## β-Ga2O3 [No. 12], substitutional Li impurity at the Ga site, charge -1, spin 1/2, on the Ga site with 4 O at a mean 1.84 Å, about Cs symmetry, nucleus: O with 2 Ga at 2.01 Å and 1 Li at 2.03 Å, with the most spin
r2SCAN on HSE06 geometries results
quadrupole coupling eQVzz/h of ¹⁷O: -12.7 MHz
net spin on the atom (in its Voronoi cell): 0.823 electrons

## MgO [Fm-3m], N on O's site next to N on O's site, charge +3, spin 1/2, about C2v symmetry, nucleus: O with 6 Mg at 2.09 to 2.12 Å, 2.83 Å from the atom with the most spin
r2SCAN on HSE06 geometries results
quadrupole coupling eQVzz/h of ¹⁷O: -0.43 MHz
net spin on the atom (in its Voronoi cell): -0.001 electrons

## monoclinic ZrO2 [No. 14], substitutional Pd impurity at the Zr site, charge -1, spin 1/2, about C1 symmetry, nucleus: O with 1 Pd at 1.97 Å and 2 Zr at 2.03 to 2.13 Å, 1.97 Å from the atom with the most spin
r2SCAN on HSE06 geometries results
quadrupole coupling eQVzz/h of ¹⁷O: -5.74 MHz
net spin on the atom (in its Voronoi cell): 0.015 electrons

## alpha-Al2O3 [No. 167], substitutional Y impurity at the Al site next to a substitutional Y impurity at the Al site, charge +1, spin 1/2, about C1 symmetry, nucleus: O with 2 Al at 1.87 to 1.95 Å and 2 Y at 2.13 to 2.24 Å, 2.23 Å from the atom with the most spin
r2SCAN on HSE06 geometries results
quadrupole coupling eQVzz/h of ¹⁷O: -4.24 MHz
net spin on the atom (in its Voronoi cell): 0.281 electrons

## HfSiO4 [I41/amd], La on Hf's site next to Ti on Hf's site, charge +1, spin 1, about C1 symmetry, nucleus: O with 1 Si at 1.66 Å and 2 Hf at 2.20 to 2.29 Å, 8.21 Å from the atom with the most spin
DFT-HSE06 results
remark: the sign means little, as η is near 1
quadrupole coupling eQVzz/h of ¹⁷O: 4.31 MHz
field-gradient asymmetry η: 0.94

## bixbyite In2O3 [No. 206], substitutional Rh impurity at the In site, charge +1, spin 1/2, on the In site with 6 O at a mean 2.18 Å, about Ci symmetry, nucleus: O with 4 In at 2.13 to 2.23 Å, 4.07 Å from the atom with the most spin, mean of 2 alike
r2SCAN on HSE06 geometries results
quadrupole coupling eQVzz/h of ¹⁷O: -0.89 MHz
net spin on the atom (in its Voronoi cell): 0.012 electrons

## HfO2 [Pca21], F on O's site next to Sc on Hf's site, charge +1, spin 1/2, on the O site with 3 Hf at a mean 2.10 Å, about C1 symmetry, nucleus: O with 3 Hf at 2.06 to 2.14 Å, 2.67 Å from the atom with the most spin
r2SCAN on HSE06 geometries results
remark: a lower, rearranged state exists; the electron may be partly the host's own
quadrupole coupling eQVzz/h of ¹⁷O: 0.87 MHz
net spin on the atom (in its Voronoi cell): 0.058 electrons

## tetragonal ZrSiO4 [No. 141], substitutional Al impurity at the Si site next to a vacancy on the O sublattice, charge +2, spin 1/2, about C1 symmetry, nucleus: O with 1 Si at 1.62 Å and 2 Zr at 2.18 to 2.28 Å, 2.45 Å from the atom with the most spin
DFT-HSE06 results
remark: the sign means little, as η is near 1
quadrupole coupling eQVzz/h of ¹⁷O: -2.69 MHz
field-gradient asymmetry η: 0.91

## rutile SnO2, substitutional S impurity at the O site, charge +1, spin 1/2, about C2v symmetry, nucleus: O with 3 Sn at 2.06 to 2.08 Å, 2.98 Å from the atom with the most spin, mean of 4 alike
r2SCAN on HSE06 geometries results
remark: this charge is never the stable one
quadrupole coupling eQVzz/h of ¹⁷O: 5.93 MHz
net spin on the atom (in its Voronoi cell): 0.038 electrons

## low quartz (SiO2), substitutional F impurity at the O site next to a substitutional Hf impurity at the Si site, charge 0, spin 1/2, about C1 symmetry, nucleus: O with 2 Si at 1.62 Å, 1.62 Å from the atom with the most spin, the higher in isotropic coupling's size of 2 such
r2SCAN on HSE06 geometries results
remark: this charge is never the stable one
quadrupole coupling eQVzz/h of ¹⁷O: -4.56 MHz
net spin on the atom (in its Voronoi cell): 0.107 electrons

## monoclinic InGaZnO4 [No. 10], substitutional Li impurity at the Zn site next to F in an interstitial position, Ga and Zn ordered in rows, charge -1, spin 1/2, about C1 symmetry, nucleus: O with 2 Ga at 1.82 to 2.14 Å and 1 Zn at 2.12 Å, with the most spin
r2SCAN on HSE06 geometries results
quadrupole coupling eQVzz/h of ¹⁷O: -9.15 MHz
net spin on the atom (in its Voronoi cell): 0.626 electrons

## rutile TiO2 [No. 136], substitutional Al impurity at the Ti site next to H in an interstitial position, charge -1, spin 1/2, about C1 symmetry, nucleus: O with 3 Ti at 1.87 to 2.03 Å, 2.03 Å from the atom with the most spin, the lower in isotropic coupling's size of 2 such
PBEsol on HSE06 geometries results
remark: the sign means little, as η is near 1
quadrupole coupling eQVzz/h of ¹⁷O: 1.01 MHz

## HfZrO4 [No. 7], substitutional Si impurity at the Hf site next to H in an interstitial position, polar orthorhombic phase, Hf and Zr in alternate (001) planes, charge 0, spin 1/2, about C1 symmetry, nucleus: O with 1 Si at 1.64 Å, 1 Hf at 2.12 Å and 1 Zr at 2.26 Å, 1.64 Å from the atom with the most spin
r2SCAN on HSE06 geometries results
remark: this charge is never the stable one
quadrupole coupling eQVzz/h of ¹⁷O: 3.05 MHz
net spin on the atom (in its Voronoi cell): 0.031 electrons

## tetragonal SrTiO3 [No. 140], substitutional Mn impurity at the Ti site, charge 0, spin 3/2, about C1 symmetry, nucleus: O with 1 Mn at 1.86 Å, 1 Ti at 2.07 Å and 4 Sr at 2.68 to 2.76 Å, 1.86 Å from the atom with the most spin, mean of 2 alike
r2SCAN on HSE06 geometries results
remark: some of the distortion may be the host's own; its structure isn't quite that of the measured centre
quadrupole coupling eQVzz/h of ¹⁷O: -4.86 MHz
net spin on the atom (in its Voronoi cell): 0.049 electrons

## α-quartz GeO2 [P3121], F on O's site next to Hf on Ge's site, charge 0, spin 1/2, about C1 symmetry, nucleus: O with 2 Ge at 1.74 to 1.75 Å, 3.37 Å from the atom with the most spin
r2SCAN on HSE06 geometries results
remark: this charge is never the stable one
quadrupole coupling eQVzz/h of ¹⁷O: -6.95 MHz
net spin on the atom (in its Voronoi cell): 0.016 electrons

## wurtzite ZnO [P63mc], Ga on Zn's site next to N on O's site, charge +1, spin 1/2, about Cs symmetry, nucleus: O with 4 Zn at 1.97 to 1.99 Å, 3.13 Å from the atom with the most spin, mean of 2 alike
r2SCAN on HSE06 geometries results
quadrupole coupling eQVzz/h of ¹⁷O: -0.60 MHz
net spin on the atom (in its Voronoi cell): 0.046 electrons

## cubic Y2O3 [No. 206], substitutional Ge impurity at the Y site next to a vacancy on the O sublattice, charge -2, spin 1/2, on the Y site with 6 O at a mean 2.28 Å, about C1 symmetry, nucleus: O with 3 Y at 2.15 to 2.23 Å, 3.29 Å from the atom with the most spin
r2SCAN on HSE06 geometries results
quadrupole coupling eQVzz/h of ¹⁷O: -0.83 MHz
net spin on the atom (in its Voronoi cell): 0.039 electrons